Simulation summary

RbRhAs in No. 129 by GGA-PBEsol → e-ph-limited resistivity at room temperature, minimised over current direction 26.73 micro-ohm cm, ratio of the largest to the smallest principal resistivity 4.78, Ziman resistivity ρe-ph at T = 77 K 6.39 micro-ohm cm, phonon-limited TCR at room temperature 0.356 % per K, Drude scattering time τ at room temperature 15.9 fs, PBEsol plasma energy 2.91 eV
Y₂ZnP₂S in No. 160, temperature: 300 by Boltzmann equation in PET-MAD, on a structure that the potential relaxed and DFT didn't → fractional contribution of the wave-like channel to κph at room temperature from the BTE using a machine-learning potential (MLP) 2 %, four-phonon scattering fraction for heat-carrying phonons at room temperature (BTE, MLIP) 5 %, phonon mean-free-path at a normalised accumulated thermal conductivity of 0.5 at room temperature (Peierls–Boltzmann equation, ML interatomic potential) 73.6 nm
TbCoNiSi₆ in No. 63 by r²SCAN → energy relative to competing phases 80 meV atom⁻¹
TlI-type AgCl by r²SCAN → calculated Eg 1.01 eV; vs experimental value: AgCl (Fm-3m): band gap 3.2 eV (indirect)
LiBiO2 in Pmn21 by HSE → calculated smallest direct gap 2.13 eV
Na₂TlBiSe₄ in No. 166 by HSE → calculated smallest direct gap 1.41 eV
La₂O₂(C₄O₄) in No. 12 by r2SCAN+rVV10 → ρ_calc 4.41 g/cc, energy relative to competing phases 306 meV atom⁻¹, cohesive energy (E_coh) 6.66 eV atom⁻¹
KNbS₃ in No. 36, gap: HSE06, wavelength: 589, thickness: 500 by r2SCAN with independent particles and HSE06's gap, where absorption reaches 1 per μm → absorption onset (α = 1 μm⁻¹) 1.76 eV
ZnWN₂ in No. 194 by r2SCAN+rVV10 → ρ_calc 11.79 g/cc, cohesive energy (E_coh) 5.40 eV atom⁻¹
LiAlBr4 in P21/m by r²SCAN → ρ_calc 3.22 g/cc, energy relative to competing phases -45 meV atom⁻¹, cohesive energy (E_coh) 3.21 eV atom⁻¹
ScAgGe in No. 186 by r²SCAN → current spin polarization P (majority minus minority) 0.0 %
K₂LiGaF₆ in No. 225 by r²SCAN → high-frequency dielectric constant 2.10, frequency of the lowest Γ-point optical mode 104 cm⁻¹, highest phonon frequency at Γ with the non-analytical term correction 542 cm⁻¹